Simulation summary

Compound, Space group, System, Method, Ionization potential [eV]
(100) Mg2ZnSSe2 surface, Cmc21, 18.5 Å film, PBEsol, 6.06
WSTe, -, "neutral S-site vacancy in a sheet, 36-atom cell", HISS, 5.42